* Ga2SiO5 (Pnnm, orthorhombic): DFT-HSE06 calculated band gap Eg 4.51 eV
* CdGeO3 ilmenite (R-3): DFT-HSE06 calculated band gap Eg 3.36 eV
* InRh2Ba2 (C2/c, monoclinic): DFT-r2SCAN calculated band gap Eg 0.00 eV
* CuSi2P3 (Cc, monoclinic): an optimally tuned hybrid with spin-orbit coupling calculated band gap Eg 0.95 eV
* CsGaSe2O8 (R-3, rhombohedral): DFT-HSE06 calculated band gap Eg 5.37 eV
* Bi3SeBr7 (P3m1, trigonal): DFT-HSE06 calculated band gap Eg 2.86 eV
* Be3LiNaO4 (I4_1/a, tetragonal): DFT-HSE06 calculated band gap Eg 7.72 eV
* Na2Hf(BO3)2 (R-3): DFT-HSE06 calculated band gap Eg 6.72 eV
* FeAsO4 (Pnma): r²SCAN+U calculated band gap Eg 2.82 eV
* Cd2Rb2AsI3 (P-4m2, tetragonal): DFT-HSE06 calculated band gap Eg 1.94 eV
* Mg2SeS3 (P21): evGW0 calculated band gap Eg 4.02 eV
* Hg9Sr3TeS11 (P1, triclinic): DFT-HSE06 calculated band gap Eg 2.25 eV
* Cd15ZnSe16S16 (R3): G0W0 with spin-orbit coupling calculated band gap Eg 2.01 eV
* TaAg3Te4 (P-43m, cubic): DFT-HSE06 calculated band gap Eg 1.90 eV
* Ga16Co15U (Fm-3m, cubic), nonmagnetic calculation: DFT-r2SCAN calculated band gap Eg 0.00 eV
* germanium oxide (I4_1/amd, tetragonal): DFT-HSE06 calculated band gap Eg 4.56 eV; vs experiment: GeO2 (amorphous): optical gap = 5.63 eV
* Dy5MoB6O18 (P-3, trigonal): DFT-HSE06 (remark: 4f levels left out) calculated band gap Eg 4.01 eV
* CdZn3Ga4Sb4Te4 (Cm): DD-r²SCANH with spin-orbit coupling calculated band gap Eg 1.21 eV
* yttrium aluminium monoclinic (P2_1/c, monoclinic): DFT-r2SCAN calculated band gap Eg 5.04 eV
* sodium lanthanum titanate (Pmn2_1, orthorhombic): r²SCANh calculated band gap Eg 3.45 eV
* W5Re2O22 (Cmc21): r²SCAN+U+rVV10 calculated band gap Eg 1.48 eV
* Ge2MoO6 (C2/m, monoclinic): DFT-HSE06 calculated band gap Eg 1.81 eV
* CsIrPtSi2 (I-4m2): DFT-r2SCAN calculated band gap Eg 0.00 eV
* Ti3Mg13O14 (Pm-3m, cubic): DD-RSH-CAM calculated band gap Eg 2.34 eV